Task: estimate the r2SCAN result for Ti2Se3 (space group P21/m).
Answer: formation energy -1.36 eV/atom

Q: What does r2SCAN give for ordered Ni3In0.5Al0.5 (space group #123)?
A: The electrons per atom (filled shells, Ni 3d) is 8.9, the band centre from the Fermi level (filled shells, Ni 3d) is -1.89 eV, the electrons per atom (filled shells, In 5s) is 1.3, the band centre from the Fermi level (filled shells, In 5s) is -6.67 eV, the electrons per atom (filled shells, In 5p) is 2.4 and the band centre from the Fermi level (filled shells, In 5p) is -4.11 eV.

Q: What does r2SCAN give for Au6 Ga2 Y1 (space group #12)?
A: The colour CIELAB (L*) is 85, the colour CIELAB (a*) is 0.00, the colour CIELAB (b*) is 5 and the colour CIELAB (C*) is 5.

Q: What does r2SCAN give for YPd2O4 (space group I41/a)?
A: The wavelength (dip in reflectance) is 650 nm and the reflectance (dip in reflectance) is 14 %.